the reaction Ta(CH3O)2(NH2)* → Ta(CH3OH)(CH3O)(NH)* on N-terminated ε-TaN(10-11) / r²SCAN+rVV10//rev-vdW-DF2 (remark: this method puts whole depositions too far uphill) / ΔE of reaction with adsorbates at infinite separation: 0.85 eV